Calculated properties

crystal  symmetry  case  theory  remark  result
wurtzite AlN  -  Si_N center, q = -1  DFT-r2SCAN  such values missed their lab check, which had only other elements  initial-state Al 2p binding-energy shift from the perfect crystal (mean over 3 atoms 2.2 Å from the defect's centre, the lower in value of 2 sorts there) -1.15 eV; initial-state Al 2p binding-energy shift from the perfect crystal (one atom 2.2 Å from the defect's centre, the higher in value of 2 sorts there) -0.90 eV; initial-state Al 2p binding-energy shift from the perfect crystal (one atom 2.9 Å from the defect's centre) -0.04 eV
α-Al2O3  #167  V_O-V_O, q = +2  DFT-r2SCAN  such values missed their lab check, which had only other elements  initial-state Al 2p binding-energy shift from the perfect crystal (mean over 2 atoms 1.4 Å from the defect's centre) 0.69 eV; initial-state Al 2p binding-energy shift from the perfect crystal (mean over 2 atoms 2.9 Å from the defect's centre) 0.92 eV; initial-state Al 2p binding-energy shift from the perfect crystal (mean over 2 atoms 3.3 Å from the defect's centre) 1.00 eV